Calculated properties

r²SCAN+rVV10 predicts that a surface O atom (bonded to 3 Al, and to Ti of the adsorbate; level with the adsorbate-free surface's top heavy atom; one of 3 alike) beside reacted TiI4 (split into I3Ti (on Al and O) and I (on Al)) on clean α-Al<sub>2</sub>O<sub>3</sub>(0001) (coverage 0.73 × 10¹⁴ cm⁻²) (remark: other products may be lower) has a smallest bonded O–Al distance of 1.84 Å, a longest O–Al bond length of 2.18 Å and an O(surface)-Ti(adsorbate) bond distance of 1.91 Å.